Calculated properties

r2SCAN+U run on Cs3Mn3V4O16 (No. 2) finished: mean electron effective mass = 9.80 electron masses
r2SCAN+rVV10 run on KPaS3 (No. 148) finished: mean electron effective mass = 24.00 electron masses
r2SCAN+rVV10 run on SrCuPuSe3 (No. 63) finished: mean electron effective mass = 6.00 electron masses
r2SCAN+rVV10 run on (C3H5ON2)(NO3) (No. 9) finished: mean electron effective mass = 14.00 electron masses